Simulation summary

formula, space group, method, ΔH_f [eV per atom], lab value
HgTa2S4, Pmm2, r²SCAN+rVV10, -0.98, -
tetragonal Sc2Pr2BaO7, P4_2/mnm, r²SCAN+rVV10, -3.72, -
hexagonal Nb2Ti2S5, P6_3/mmc, r²SCAN+rVV10, -1.49, -
monoclinic Nb5CsO13, C2/m, r2SCAN meta-GGA, -2.82, -
V12N13, P-6m2, r2SCAN meta-GGA, -1.23, -
GaAsO4, I-4, HSEsol, -1.63, GaAsO4 (P3121): formation enthalpy = -240.6 kcal/mol (298 K)
trigonal Ag6Cu44KCs2, P-3m1, r2SCAN meta-GGA, 0.04, -
monoclinic Sr2Y2C5N10, C2/m, r2SCAN meta-GGA, -0.94, -